Computed values

Crystal & Space group & Case & Method & Remark & Result \\
\hline
Na2KAlF6 & Fm-3m & on the lattice of Na2KScF6 & PW91 & - & calculated energy band gap 4.91 eV \\
Zn$_{2}$SSe & P3m1 & (0001) in-plane biaxial strain of +2.4% & AM05 & - & calculated energy band gap 1.47 eV \\
Hf$_{3}$VCN$_{3}$ & Amm2 & - & MACE-MPA-0 (machine-learned potential) & - & bulk elastic modulus 251 GPa \\
MgVPCl & P4/mmm & - & revPBE & doubtful & density of states N(E) averaged over approximately E$_{F}$ ± 0.4 eV 0.640 states/eV per atom \\